PBEsol ΔSCF on r²SCAN geometries predicts that the (Nb(W) + V(W)) complex in 2H-WS2 (P63/mmc) (2H polytype, at the measured lattice, charge -1, atom: S with 1 W at 2.36 Å and 1 Nb at 2.40 Å, 2.4 Å from the defect) (remark: such values missed their lab check, which had only other elements; less sure, as charge may have moved towards the hole) has a core-level S 2p binding-energy shift (relative to the perfect crystal) of -1.77 eV.
HSE06 ΔSCF on r²SCAN geometries predicts that the (Al(Zn) + V(Zn)) complex in zincblende ZnS (F-43m) (charge -1, atom: S with 3 Zn at 2.26 Å, 2.2 Å from the defect) (remark: such values missed their lab check, which had only other elements) has a core-level S 2p binding-energy shift (relative to the perfect crystal) of -1.34 eV.
PBEsol ΔSCF on r²SCAN geometries gives S on N's site next to S on N's site in BN (F-43m) (charge 0, atom: S with 4 B at 1.77 to 2.23 Å, part of the defect) (remark: such values missed their lab check, which had only other elements) a core-level S 2p binding-energy shift (relative to S on N's site at charge +1) of -2.00 eV.
HSE06 ΔSCF on r²SCAN geometries gives the (Bi(Ge) + S(Ge)) complex in diamond-cubic Ge (Fd-3m) (at the measured lattice, charge +1, atom: S with 3 Ge at 2.40 Å, part of the defect) (remark: such values missed their lab check, which had only other elements; one k-point can split like atoms by about 0.3 eV) a core-level S 2p binding-energy shift (relative to S on Ge's site at charge 0) of 0.18 eV.